Simulation summary

Task: estimate the r2SCAN+SOC result for the (110) face of tetragonal AgTi2Zr3 (No. 123) (8.7-Å-thick slab).
Answer: work function φ 3.86 eV

Q: What does MACE-MPA-0 (machine-learned potential) give for the (110) face of FeB-type titanium monoboride (6.8-Å-thick slab)?
A: The specific surface energy is 3.18 J/m².

Task: estimate the hybrid DFT (HSE06) result for monoclinic OsScCa2O6 (No. 14) (remark: not the ground state).
Answer: volume per atom 11.9 Å³ per atom

Task: estimate the DFT (PBEsol) result for neutral antisite Si on the Ge sublattice (Si(Ge)) (site 5 of 5) in trigonal Si8Ge5Sn3 (No. 156) (64 atoms per supercell).
Answer: computed E_LUMO − E_HOMO 0.000 eV